Calculated properties

* gas-phase dissociation BMe3(NHMe2) → BMe3 + HNMe2: CCSD(T)//ωB97X-D3(BJ) (remark: not checked against measurements) bond strength (BDE, 0 K) 0.84 eV
* gas-phase dissociation Cu(acac)(PMe3) → Cu(PMe3) + acac, acac: acetylacetonato: PBE0-D3(BJ)//ωB97X-D3(BJ) (remark: not checked against measurements) bond strength (BDE, 0 K) 4.24 eV